We ran SevenNet-0+D3(BJ) (machine-learned potential) on Na5HCl2F2 [C2/m] and found that its VRH shear modulus G is 19.58 GPa, its Young's modulus (Voigt–Reuss–Hill average) is 47.61 GPa, its maximum zone-centre vibrational frequency of the computational cell is 736.4 cm^-1, its Poisson's ratio (Hill) is 0.216, its polycrystalline longitudinal elastic wave velocity vl is 4.868 km/s and its transverse acoustic velocity vT in polycrystalline form is 2.930 km/s.
When vanadium at a substitutional site in copper (with 6.25% vanadium) is calculated with HSE06, the N(E) within ~0.4 eV of EF is 0.247 states/eV per atom, the spin polarization near the Fermi level is -3.74 %, the total spin magnetic moment of the cell is 3.035 μ_B and the largest atomic spin magnetic moment is 2.422 μ_B.
When Te incorporated on the vanadium sublattice in V2MgO4 [I4_1/amd] (substituted fraction x = 1/8) is calculated with r2SCAN, the cell parameter a is 5.985 Å, the c is 8.619 Å, the mean dopant-site bond length (CN = 6) is 2.149 Å and the volume change per atom is 4.878 %.
When the (110) surface of Fe4PdNi5 [Pmmm] (4.1 Å film) is calculated with PBEsol+SOC, the surface energy per unit area is 2.2 J m⁻².
When Cu4Ce4O4Te3S [I4mm] is calculated with PBEsol, the formation enthalpy is -1.8 eV per atom.
When GaLa6Sb2 [P-62m] is calculated with SevenNet-l3i5 (machine-learned potential), the volume is 33 Å³/atom.
When Hf3Si3N8 [C2] is calculated with r2SCAN, the cell parameter a is 9.278 Å, the b-axis lattice constant is 7.335 Å and the c is 6.596 Å.
When Sc3GeTe2 [Fddd] is calculated with r2SCAN, the volume is 24 Å³/atom.
We ran r2SCAN+SOC on a (11-20)-oriented surface of Bi2AsS [R-3m] (d_slab = 8.0 Å) and found that its work function Φ is 4.2 eV.
We ran N12 on a (10-10) film of ZnRuLa (~12 Å thick, indexed on the ordered crystal's axes) and found that its calculated band gap Eg is 0.0 eV.
When L12 Rh3Sc is calculated with HSE06, the calculated band gap Eg is 0.0 eV.
When Zn substituting for Ag in a sheet of Ag2HfCl6 (1 in 8) is calculated with HSE06, the IP is 4.4 eV.
When Ga incorporated on the Si sublattice in silica [R-3] (with 16.7% gallium) is calculated with PBEsol, the total spin magnetic moment of the cell is 1 μ_B and the largest atomic spin magnetic moment is 0.174 μ_B.
When the (100) surface of Mo2N [Pmmn] (4.3 Å film) is calculated with r2SCAN, the surface energy per unit area is 2.8 J m⁻².
We ran r2SCAN+SOC on a neutral missing Pt atom in Cu2Pt2Y [I4/mmm] (25-atom cell, chemical potentials of the pure elements) (remark: doubtful: it includes the strain energy of another functional's geometry) and found that its E_f is 1.7 eV.
We ran PBEsol on Sb incorporated on the Ta sublattice (site 1 of 3) in Ta2S3 [P6_322] (substituted fraction x = 1/24) and found that its N(E) within ~0.4 eV of EF is 0.423 states/eV per atom.